First-principles data

clean monoclinic HfO2(-111) surface, surface Hf atom (bonded to 7 O; 1.4 Å below the surface's top heavy atom; one of 3 alike); r2SCAN ΔSCF on r2SCAN+rVV10 geometries (remark: its lab check passed, but had no case like this; its calibration, in a metal, may not carry over; less sure for a transition metal in a compound); core-level Hf 4f7/2 binding energy (from the vacuum level, calibrated to one measured line) 21.33 eV
α-cristobalite SiO2(101) surface with 4.9 single silanol groups per nm², Hf atom (in C5H7HfO2; bonded to 2 O and 5 C, and to O of the surface) of the adsorbed product of the step O-Hf(C5H5)(NMe2)(OH)* + H2O → O-Hf(C5H5)(OH)2* + HNMe2 (earlier: HfCp(NMe2)3 binds at O-H and loses NMe2 as HNMe2, then H2O replaces the grafted group's NMe2 with OH, releasing HNMe2), adsorbed at an areal density of 0.61/nm²; r2SCAN ΔSCF on r2SCAN+rVV10 geometries (remark: its lab check passed, but had no case like this; its calibration, in a metal, may not carry over; the product may have lower forms; less sure for a transition metal in a compound); core-level Hf 4f7/2 binding energy (from the vacuum level of the adsorbate-free surface, calibrated to one measured line) 22.38 eV
(0001)-oriented β-Si3N4 with surface concentrations of 6.0 × 10¹⁴ NH2/cm² and 6.0 × 10¹⁴ NH/cm², Hf atom (in C6H16HfN2; bonded to 2 N, and to 3 N of the surface) of the adsorbed product of the step N-H* + N-Hf(NEtMe)3* → (N)2Hf(NEtMe)2* + HNEtMe (earlier: Hf(NEtMe)4 binds at N-H and loses NEtMe as HNEtMe), adsorbed at an areal density of 0.67/nm²; PBEsol ΔSCF on r2SCAN+rVV10 geometries (remark: its lab check passed, but had no case like this; its calibration, in a metal, may not carry over; the product may have lower forms; less sure for a transition metal in a compound); core-level Hf 4f7/2 binding energy (from the vacuum level of the adsorbate-free surface, calibrated to one measured line) 18.93 eV
ZrO2(001) (monoclinic, hydroxylated, bridging OH at 7.5 nm⁻²), Hf atom (in Cl3Hf; bonded to 3 Cl, and to 3 O of the surface) of the adsorbed product of the step O-H* + HfCl4 → O-HfCl3* + HCl, adsorbed at an areal density of 0.93/nm²; r2SCAN ΔSCF on r2SCAN+rVV10 geometries (remark: its lab check passed, but had no case like this; its calibration, in a metal, may not carry over; the product may have lower forms; less sure for a transition metal in a compound); core-level Hf 4f7/2 binding energy (from the vacuum level of the adsorbate-free surface, calibrated to one measured line) 21.80 eV
Ru(0001), with a quarter layer of O in hcp hollows (2×2), Hf atom (bonded to 3 N and 5 C, and to O of the surface) of intact adsorbed HfCp(NMe2)3, coverage 0.99 per nm²; RPBE ΔSCF on r2SCAN+rVV10 geometries (remark: its lab check passed, but had no case like this; its calibration, in a metal, may not carry over; less sure for a transition metal in a compound); core-level Hf 4f7/2 binding energy (from the Fermi level, calibrated to one measured line) 15.58 eV
Si(100)-(2×1) slab with one NH2 at the same end of every dimer in a row and one H at the opposite end, Hf atom (in Cl3Hf; bonded to 3 Cl, and to 2 N of the surface) of the adsorbed product of the step N-H* + HfCl4 → N-HfCl3* + HCl, adsorbed at an areal density of 0.85/nm²; r2SCAN ΔSCF on r2SCAN+rVV10 geometries (remark: its lab check passed, but had no case like this; its calibration, in a metal, may not carry over; the product may have lower forms; less sure, as electrons probably drifted into a level that the hole pulls down; less sure for a transition metal in a compound); core-level Hf 4f7/2 binding energy (from the vacuum level of the adsorbate-free surface, calibrated to one measured line) 20.77 eV
hydroxyl-covered wurtzite-type ZnO(0001) bearing 5.6 bridge-bonded OH groups per square nanometer, Hf atom (in Cl3Hf; bonded to 3 Cl, and to 2 O of the surface) of the adsorbed product of the step O-H* + HfCl4 → O-HfCl3* + HCl, adsorbed at an areal density of 0.92/nm²; PBEsol ΔSCF on r2SCAN+rVV10 geometries (remark: its lab check passed, but had no case like this; the slab has an unscreened polarization field; the slab's own field lowers the top's lines by roughly 0.2 eV against the substrate's; its calibration, in a metal, may not carry over; the product may have lower forms; less sure for a transition metal in a compound); core-level Hf 4f7/2 binding energy (from the vacuum level of the adsorbate-free surface, calibrated to one measured line) 19.00 eV
MgO with a hydroxylated (111) face carrying bridging OH at an areal density of 13.1 nm⁻², Hf atom (in C6H18HfN3; bonded to 3 N, and to 3 O of the surface) of the adsorbed product of the step O-H* + Hf(NMe2)4 → O-Hf(NMe2)3* + HNMe2, adsorbed at an areal density of 1.09/nm²; r2SCAN ΔSCF on r2SCAN+rVV10 geometries (remark: its lab check passed, but had no case like this; its calibration, in a metal, may not carry over; the product may have lower forms; less sure for a transition metal in a compound); core-level Hf 4f7/2 binding energy (from the vacuum level of the adsorbate-free surface, calibrated to one measured line) 18.15 eV